| compound | symmetry | case | functional | remark | result |
|---|---|---|---|---|---|
| Ga2Fe2S5 | P-3m1, trigonal | under uniaxial strain of +2.4% in the [11-20] direction | rVV10 | not the ground state | V/N 19.4 A^3/atom |
| CaNi2PtAl2 | Cmmm | - | HSE06 hybrid DFT | - | V/N 15.8 A^3/atom |
| SnCdLi2S4 | I-42m, tetragonal | - | DFT (PBEsol) | - | bulk elastic modulus 41 GPa |
| Hg2Cd4Se4TeS | Cm, monoclinic | - | r2SCAN meta-GGA | - | theoretical Eg 0.27 eV |
| Au2Pd8FeCr | Fmmm, orthorhombic | - | DFT (PBEsol) | not the ground state | ΔE_mix vs. Pmmm FePd4Au and Pmmm CrPd4Au 12.23 meV per atom; Voigt-Reuss-Hill Poisson ratio ν_VRH 0.369; longitudinal sound speed in the polycrystalline material 4.494 km/s; transverse acoustic velocity vT in polycrystalline form 2.048 km/s; ΘD (elastic) 280.9 K |
| Lu5In | P4/mmm | on the lattice of Y5In | HISS | - | theoretical Eg 0.00 eV |
| Al3PtWTi | Amm2, orthorhombic | under uniaxial strain of -3% in the [010] direction | DFT (PBEsol) | - | V/N 14.8 A^3/atom |
| NbW2Ta2 | C2/m, monoclinic | - | HSE03+SOC | - | V/N 17.0 A^3/atom |